First-principles data

crystal, space group, method, bulk resistivity at room temperature [μΩ·cm]
TiNbMoRh, F-43m, r2SCAN, 16.3
Hf2TiC2N, P3m1, PBEsol, 14.5